DFT results

DFT (r2SCAN) run on orthorhombic Ga5PdSc6 (Cmmm) finished: interband ε2 at 0.5 eV = 36, interband ε2 at 0.75 eV = 29, interband ε2 at 1 eV = 29, interband ε2 at 1.25 eV = 31, interband ε2 at 1.5 eV = 28, interband ε2 at 2 eV = 22
r2SCAN+rVV10 run on monoclinic BiLa4Sb2P (P2/m) finished: mean atoms-in-molecules (AIM) basin volume for La = 24.2 Å^3, mean atoms-in-molecules (AIM) basin volume for Bi = 44.4 Å^3, mean atoms-in-molecules (AIM) basin volume for Sb = 44.4 Å^3, mean atoms-in-molecules (AIM) basin volume for P = 37.0 Å^3
hybrid DFT (HSE06) run on monoclinic C12H20N2O2 (C2/c) finished: theoretical lowest direct bandgap = 4.69 eV
DFT (r2SCAN) run on tetragonal FeCrV2 (P4/mmm) finished: volume-normalised absorption cross-section of a small spherical particle in water over 400–700 nm = 8.7 μm²/μm³, volume-normalised absorption cross-section of a small spherical particle in water over 700–1350 nm = 4.6 μm²/μm³
hybrid DFT (HSE06) run on monoclinic SiO2 (P2/c) finished: theoretical band-gap energy = 7.50 eV; vs experiment: SiO2 (quartz, P3121): band gap 9.0 eV (approximate)
r2SCAN+rVV10 run on monoclinic C7H9N3S (P21/c) finished: mean net atomic charge of C from Bader analysis = 0.15 e, mean net atomic charge of H from Bader analysis = 0.23 e, mean net atomic charge of N from Bader analysis = -0.99 e, mean net atomic charge of S from Bader analysis = -0.12 e
DFT (r2SCAN) run on orthorhombic Rh5Sc6 (Immm) finished: unscreened Drude plasma frequency ħω_p = 3.71 eV, minimum unscreened plasma energy over polarizations = 3.43 eV, lowest plasmon energy = 11.15 eV, negative of the ratio of the real to the imaginary part of the permittivity at 633 nm = 0.33, solar energy absorption of an opaque layer = 43 %, light transmittance τv of a 10 nm layer = 41 %
DFT (r2SCAN) run on monoclinic Co2Fe8Si (C2/m) finished: μ0M = 2.25 T, spin polarization P at the Fermi energy = -31 %
DFT (r2SCAN) run on rhombohedral Hf3UNa4S8 (R-3m) finished: mean atoms-in-molecules (AIM) basin volume for Na = 8.9 Å^3, mean atoms-in-molecules (AIM) basin volume for U = 19.8 Å^3, mean atoms-in-molecules (AIM) basin volume for Hf = 13.5 Å^3, mean atoms-in-molecules (AIM) basin volume for S = 28.6 Å^3
DFT (r2SCAN) run on InLiSi2O6 pyroxene finished: energy above hull (E_hull) = 0.0 meV per atom, cohesion energy = 5.69 eV atom⁻¹, density ρ = 4.03 g/cc
DFT (r2SCAN) run on Y2Cu3Ga4Al (P-4m2) finished: bulk elastic modulus = 101 GPa
DFT (r2SCAN) run on SrIrAl2 (R-3m) finished: interband ε2 at 3 eV = 6.3, interband ε2 at 5 eV = 5.5
r2SCAN shifted to the HSE06 gap run on trigonal RbHoSe2O8 (P-3) (remark: 4f levels left out) finished: direct absorption onset at α = 1 μm⁻¹ = 6.74 eV, theoretical onset energy in excess of the band gap Eg = 0.58 eV, direct absorption onset at α = 10 μm⁻¹ = 7.14 eV, α_dir(589 nm) = 0.00 per μm, theoretical maximum power conversion efficiency of a 0.5 μm thick solar cell from direct absorption = 0.0 %
DFT (r2SCAN) run on tetragonal GeOSe (P-4) finished: energy above hull (E_hull) = 120 meV per atom, cohesion energy = 4.03 eV atom⁻¹, density ρ = 4.39 g/cc
DFT (r2SCAN) run on monoclinic Ag4La5 (C2/m) finished: bulk elastic modulus = 44 GPa
DFT (r2SCAN) run on monoclinic Ga3ZnSr3 (C2/m) finished: N(EF) = 0.64 per eV per atom